We ran DFT (PBE) on CuP2 [P21/c] and found that its shortest nearest-neighbor distance is 2.208 Å.

When the (112̄0) trigonal molybdenum hemicarbide surface [P3̄m1] (7.7 Å thick film) is calculated with PET-MAD-S 1.6 (machine-learned potential), the surface formation energy is 3.13 J/m^2.

When Cd2Br3Cl [Fmm2] is calculated with SevenNet-l3i5+D3(BJ) (machine-learned potential), the volume per atom is 32.4 Å³ per atom.

When monoclinic BiSb₇Te₃Se₃ [Cm] is calculated with PET-OMAD-S+D3(BJ) (machine-learned potential), the volume per atom is 27.8 Å³ per atom.

We ran DFT (r2SCAN) on O-site F in cubic lithium oxide chloride [Pm3̄m] (sublattice concentration 1/8) and found that its substitution energy is 2.36 eV.

We ran DFT (PBEsol) on the (010) α-HAlO₂ surface (5.7 Å thick film) and found that its electron affinity (EA) is 2.83 eV.

When the neutral Pt vacancy in cubic HfPtSi [F4̄3m] (24-atom host supercell) is calculated with PBE0@PBE, the calculated maximum bandgap in the neighbourhood of the Fermi energy is 1.358 eV and the calculated HOMO-LUMO gap is 1.358 eV.

We ran DFT (r2SCAN) on the (100) tetragonal AgCuIn₄ surface [I422] (13.8 Å thick film) (remark: doubtful: it includes the strain energy of another functional's geometry) and found that its surface formation energy is 0.59 J/m^2.

We ran DFT (PBEsol) on neutral antisite As on the P sublattice in orthorhombic ordered InP₀.₅As₀.₂₅Sb₀.₂₅ [Pmm2] (32-atom supercell, referenced to the pure elements) and found that its formation enthalpy is -0.03 eV.

We ran DFT (PBEsol) on the (11-20) surface of RuPdSi4 [R-3m] (8.1 Å film) and found that its density of states within about 0.2 eV of the Fermi energy is 0.420 states/eV per atom.

We ran DFT (PBE) on tetragonal ordered Sn₀.₅Si₀.₅O₂ [I4₁md] and found that its calculated band-gap energy is 2.11 eV.

When hexagonal YMn₆Sn₃SiGe₂ [P6̄m2] is calculated with DFT (PBE), the volume per atom is 15.9 Å³ per atom.

When the (11-20) surface of CuInSSe [R3m] (8.0 Å film) is calculated with DFT (PBE), the surface formation energy is 0.27 J/m^2.

We ran SevenNet-l3i5 (machine-learned potential) on the (110) surface of fluorite-type Al2Cu [Fm-3m] (8.1 Å film) and found that its surface formation energy is 1.19 J/m^2.

We ran MACE-MPA-0+D3(BJ) (machine-learned potential) on TiSiN2O [Cc] (remark: doubtful: it relaxed to a cell whose proportions differ from the given one's by over 8%) and found that its Hill-averaged shear modulus GH is 51.20 GPa, its Young's modulus (Voigt–Reuss–Hill average) is 132.3 GPa, its highest zone-center phonon frequency of the computed cell is 929.0 cm^-1, its ν_VRH is 0.292, its longitudinal sound velocity vl (polycrystalline) is 7.646 km s⁻¹ and its polycrystalline shear wave velocity is 4.147 km s⁻¹.

We ran DFT (PBE) on the (100) surface of WMoSi4 [Cmmm] (4.6 Å film) and found that its work function Φ is 4.28 eV.